MgCrAu14 [P4/mmm] by r²SCAN -> plasma frequency 6.24 eV, root mean square (RMS) electron velocity on the Fermi surface 8.97 ×10⁵ m/s, ρ0λ product 12.1 ×10⁻¹⁶ Ω m², minimum plasma energy ħω_p 6.19 eV, max. plasma freq. 6.33 eV, product of bulk resistivity and mean free path (ρ0λ) along the optimal axis 11.4 ×10⁻¹⁶ Ω m²
Br8Fe2KNi [P1] by r2SCAN+U+rVV10 -> Ni atomic magnetic moment μ(Ni) -1.60 μB